With transition-state theory on rev-vdW-DF2//r2SCAN+rVV10, we obtain for the reaction Hf(OiPr)4 → C12H27HfO4* + H* (by C-H scission; Hf(OiPr)4 = tetraisopropoxohafnium) at a full inhibitor layer of butanethiol (bound by BuSH → C4H9S* + ½ H2; 5.7 per nm²) on bare Ru(0001) (1.57 nm² cell, gas at 10 Pa) (remark: not checked against measurements; from a constrained structure, not a true saddle; the inhibitors move aside, over an unknown barrier; with estimated vibrations) a Arrhenius activation energy of the reaction from the adsorbed state (250 °C) of 3.83 eV, a log10 of the rate constant of the reaction from the adsorbed state in s⁻¹ (250 °C) of -25.5 and a log10 of the reaction probability per collision (250 °C) of -39.5. Calculations on the reaction HfCl4 → HfCl3* + Cl* at a full inhibitor layer of (dimethylamino)trimethylsilane (bound by SiMe3(NMe2) + H* → SiC3H9* + C2H7N; 3.4 per nm²), less one molecule per cell, on amorphous InGaZnO<sub>4</sub> with 6.9 OH per 100 Å² of surface (lateral cell area: 1.16 nm²) with ωB97M-V//r2SCAN+rVV10 (remark: not checked against measurements; one patch of a glass that a learned potential made; the slab has a lower form) yield a reaction energy (from the separated reactants to the adsorbed products) of -2.18 eV. With ωB97M-V//r2SCAN+rVV10, we obtain for the etch step (*Si)SiF3 → *SiF + SiF2(g) (SiF2 leaving; once the site has reacted with 2 F2) on Si(100)-(2×1) slab fully F-capped at the dimers, one F per dimer atom (lateral cell area of 1.18 nm²) (remark: not checked against measurements) a reaction energy (to the adsorbed products, before desorption) of 1.89 eV. Calculations on a C atom (in C4H15HfN2O3Si; bonded to 3 H and N; C-N 1.47 Å; one of 3 alike) of the adsorbed product of the step Hf-O-H* + SiH(NMe2)3 → Hf-O-SiH(NMe2)2* + HNMe2 (earlier: HfCl4 binds at O-H and loses Cl as HCl, then H2O replaces the grafted group's Cl with OH, releasing HCl (three times)) on α-cristobalite SiO2(101) with 4.9 single silanols per nm² (coverage 0.61 per nm²) with PBEsol ΔSCF on r2SCAN+rVV10 geometries (remark: not checked against measurements; the product may have lower forms) yield a core-level C 1s binding-energy shift (relative to C bonded to 3 H and N in gaseous SiH(NMe2)3) of 0.59 eV. With r2SCAN ΔSCF on r2SCAN+rVV10 geometries, we obtain for an N atom (bonded to O of the surface) of reacted NF3 (split into NO (with O from the slab, with no bond to the surface) and 3 × F (on Ir)) on Ir(111), with a quarter layer of O in fcc hollows (2×2) (coverage 0.98 per nm²) (remark: its lab check passed, but had no case like this; other products may be lower) a core-level N 1s binding energy (from the Fermi level, calibrated to one measured line) of 400.79 eV. Calculations on a C dangling bond (backed by three Si, a C adatom over a second-layer C) near the interface of SiO2 on the polar faces of 4H-SiC (model 2) (0.4 Å into a-SiO<sub>2</sub> from interface 1, SiO<sub>2</sub>/4H-SiC(0001) (Si face)) with HSE06 (remark: one site in one model) yield a net spin moment (charge state 0) of 1 μB, a length of the C atom's shortest bond, to Si (charge state 0) of 1.987 Å, an intrinsic atomic orbital (IAO) charge of the C atom (charge state 0) of -0.68 e and a largest Hirshfeld spin of one atom, on C (charge state 0) of 0.69 μB. Calculations on a C atom (bonded to 3 H and C; C-C 1.53 Å; one of 2 alike) of gaseous (di-sec-butylamino)silane (SiH3(NsBu2)) (single molecule in vacuum) with HSE06 ΔSCF on r2SCAN+rVV10 geometries yield a core-level C 1s binding energy (from the vacuum level, calibrated to one measured line) of 290.12 eV and a core-level C 1s binding-energy shift (relative to C bonded to 4 H in gaseous CH4) of -0.72 eV. With rev-vdW-DF2, we obtain for CCCCC* → CCC* + C2* on Al-terminated θ-CuAl<sub>2</sub>(001) (remark: this method missed its lab check; the surface itself rearranges) an activation barrier from the adsorbed reactant of 1.49 eV. Calculations on Mg on Hf's site in HfZrO4 (space group Pc) (net spin 1 μB at charge +1 and 0 μB at charge 0, in a metastable form at charge 0) with DD-r2SCAN (remark: the same atoms are lower as another defect; such values missed their lab check) yield a vertical emission energy if radiative (electron capture at charge +1) of 3.54 eV. Calculations on an As substitutional on Be in bromellite (beryllium oxide) (chemical potentials referenced to the elemental phases) with HSE06 (remark: not checked against measurements) yield a formation energy with Fermi level in mid gap of 10.14 eV, a most stable charge with Fermi level in mid gap of 1 e, a formation energy with Fermi level at valence band top (charge +3) of -0.52 eV, a formation energy with Fermi level at valence band top (charge +1) of 5.36 eV, a formation energy with Fermi level at valence band top (charge 0) of 10.57 eV and a formation energy with Fermi level at valence band top (charge -1) of 16.49 eV. Calculations on a freestanding (111)-oriented HfO<sub>2</sub> thin film 5 cation layers thick, cut from the ferroelectric orthorhombic Pca2_1 phase (polar along c, 1 × (2 N in place of 3 O) on each face of the 45 Å² cell) with r2SCAN+rVV10 (remark: not checked against measurements; includes the effect of the field from its faces' net charge) yield an excess stress per face along the cell's 7.11 Å edge (positive if tensile) of 3.55 N/m, an excess stress per face perpendicular to the cell's 7.11 Å edge (positive if tensile) of 0.70 N/m and a magnitude of the shear excess stress per face along the cell's 7.11 Å edge of 0.44 N/m. Calculations on Si on Ga's site next to a vacancy of Ga in zinc-blende GaAs (space group F-43m) (in the lowest form on its migration path) with r2SCAN (remark: this method missed its lab check) yield a lowest principal value of the elastic dipole (positive if it expands the crystal) (charge -2, Fermi level at the valence band top) of -8.9 eV, a middle principal value of the elastic dipole (positive if it expands the crystal) (charge -2, Fermi level at the valence band top) of -8.5 eV and a highest principal value of the elastic dipole (positive if it expands the crystal) (charge -2, Fermi level at the valence band top) of -7.3 eV.